First-principles data

| crystal | case | method | remark | ⁷¹Ga quadrupolar coupling constant C_Q [MHz] | asymmetry ηQ of the quadrupole coupling tensor |
|---|---|---|---|---|---|
| low-density a-InGaZnO4 (ρ = 4.75 g/cm³) | Ga atom (bonded to 4 O; 3.20 Å from the defect) at an O vacancy (charge +2; the missing O was bonded to 1 In, 1 Ga and 1 Zn; nearest metals Zn at 1.9 Å, In at 2.2 Å, Ga at 2.5 Å, Ga at 3.2 Å and Ga at 3.3 Å) | r²SCAN | such values missed their lab check; a learned potential made the glass | 17.6 | 0.69 |